When Pt on Ga's site in ZnInGaO4 (space group R3m) (ordered model, charge -1, Pt relaxed off the site) is calculated with HSE06 hybrid DFT (remark: its small supercell probably lowers the symmetry), the Pt–O distance for the 2 nearest O atoms among the neighbors of Pt and of its initial site is 2.00 Å, the Pt–O bond-stretching force constant k (2 closest O among the neighbours of Pt and of its original site) is 14.3 eV/Å², the platinum–oxygen separation for the 3rd to 4th closest O atoms in the combined coordination environment of Pt and its starting site is 2.03 Å, the Pt–O stretching force constant for the 3rd to 4th nearest O among the neighbors of Pt and of its initial site is 11.3 eV/Å², the d(Pt–O) for the 5th closest O atom among the neighbours of Pt and of its initial site is 2.61 Å and the Pt–O stretching force constant for the 5th nearest O among the neighbors of Pt and of its initial site is 1.3 eV/Å².